We ran DFT-HSE06 on monoclinic barium strontium silver selenide Ba3SrAg4Se6 (Cm, monoclinic) and found that its formation energy referenced to the C2/m phases of Ba2Ag2Se3 and Sr2Ag2Se3 is -7.597 meV/atom. We ran DFT-HSE06 on monoclinic barium strontium silver selenide BaSr3Ag4Se6 (Cm, monoclinic) and found that its formation energy referenced to the C2/m phases of Ba2Ag2Se3 and Sr2Ag2Se3 is -7.010 meV/atom.